Computed values

Task: estimate the DFT (PBE) result for monoclinic CsCrP₂Se₇ (space group No. 5) (1.5 GPa).
Answer: volume 28.4 Å³/atom

Task: estimate the DFT (PBE) result for cubic NaNdZr₂O₆ (space group No. 225) (15 GPa).
Answer: volume 13.1 Å³/atom

Task: estimate the r2SCAN meta-GGA result for Ni8In3Bi (space group P-6m2) (at 6 GPa).
Answer: density of states within about 0.4 eV of the Fermi level 0.662 states/eV per atom

Q: What does DFT (PBE) give for cubic perovskite MgSnO₃?
A: The volume is 12.9 Å³/atom.

Q: What does HSE06@PBE give for Ga2AlSb3 (space group P3m1)?
A: The theoretical band gap is 0.91 eV.

Task: estimate the DFT (PBE) result for VO2 (space group I4/m) (at 15 GPa).
Answer: largest spin moment on one atom 0.741 μB

Task: estimate the DFT (PBEsol) result for trigonal AlBN₂ (space group No. 156).
Answer: volume 8.2 Å³/atom

Q: What does DFT (PBE) give for rhombohedral Ga₂AlN₃ (space group No. 146)?
A: The static dielectric constant is 10.1.

Task: estimate the DFT (PBEsol) result for Sc4AlN5 (space group R-3m) (+3.6% shear strain between [11-20] and [0001]).
Answer: energy relative to the unstrained cell 6.525 meV/atom and shear stress 5.462 GPa

Q: What does DFT (PBEsol) give for a free-standing 2D crystal of MoVS₄?
A: The density of states within about 0.2 eV of the Fermi level is 0.529 states/eV per atom.

Task: estimate the DFT (PBEsol) result for cubic TaCu (space group No. 221) (relaxed from P4/mmm) (remark: doubtful).
Answer: density of states within about 0.2 eV of the Fermi level 0.478 states/eV per atom and mean Fermi velocity 3.540 10⁵ m/s

Q: What does SevenNet-l3i5 (machine-learned potential) give for rhombohedral ordered In₀.₅Ga₁.₅O₃ (space group No. 148) (R3̄ atomic arrangement with 12% mixed pairs)?
A: The energy relative to the R3 order is 2.546 meV/atom.

Task: estimate the vdW-DF-cx result for rhombohedral GeSb₂Se₂Te₂ (space group No. 160) (+2% [112̄0] uniaxial strain) (remark: doubtful: the gap is so narrow that the bands may be crossed or inverted).
Answer: theoretical band gap 0.05 eV

Task: estimate the DFT (PBE) result for WMo3Se3Te5 (space group Pm) (+3% biaxial strain in the (001) plane, other dimensions held).
Answer: density of states within about 0.4 eV of the Fermi level 0.356 states/eV per atom

Q: What does r2SCAN meta-GGA give for monoclinic VTi₃Si₂Ge₂ (space group No. 6) (biaxially strained by +1.2% in the (010) plane)?
A: The theoretical band gap is 0.00 eV.

Q: What does B3LYP give for marcasite-type FeSe₂ (space group No. 58) ((010) plane strained biaxially by +2%, remaining dimensions unchanged)?
A: The theoretical smallest direct gap is 2.388 eV.

Task: estimate the revPBE result for rhombohedral ScGa₂AlO₆ (space group No. 146) (+1.2% shear, axes [112̄0] and [11̄00]) (remark: doubtful).
Answer: hole mass (harmonic mean over directions) 2.165 m_e

Task: estimate the PET-OMat-S (machine-learned potential) result for monoclinic WCrB₈ (space group No. 12).
Answer: volume 8.1 Å³/atom

Task: estimate the PBE+D3(BJ) result for orthorhombic ordered Mo₀.₇₅W₀.₂₅Se₂ (space group No. 44) (biaxially strained by +3.6% in the (010) plane).
Answer: lattice constant a 3.397 Å, lattice constant b 25.12 Å, lattice constant c 5.885 Å, density 7.296 g/cm³, mean distance to the nearest neighbour 2.554 Å and shortest distance from Se to its first shell of neighbours 2.551 Å

Task: estimate the GLLB-SC result for orthorhombic Cu₃NbSe₂S₂ (space group No. 35) (biaxially strained by +0.5% in the (001) plane).
Answer: hole mass (harmonic mean over directions) 0.662 m_e

Q: What does DFT (PBEsol) give for CaZnSeTe (space group P3m1) (remark: doubtful)?
A: The hole mass (harmonic mean over directions) is 0.265 m_e.

Q: What does DFT-LDA give for HgCdSeTe (space group P4/mmm)?
A: The formation energy is -0.22 eV/atom.

Task: estimate the DFT (PBEsol) result for a sheet of InI.
Answer: hole mass (harmonic mean over directions) 0.282 m_e

Task: estimate the DFT-LDA result for tetragonal TiCrC₂ (space group No. 123) (remark: not the ground state; doubtful).
Answer: volume 8.8 Å³/atom